Simulation summary

ZrSSe, sheet, +1% biaxial strain in its plane by PBEsol → electron effective mass 0.43 m₀
Sc3InAl2N6 (P4mm) by rSCAN → electron effective mass 0.29 m₀
antifluorite sodium selenide, +2% (110) biaxial strain by GLLB-SC → electron effective mass 0.31 m₀
CdZn5S3Se3 (P3m1) by optB88-vdW → electron effective mass 0.11 m₀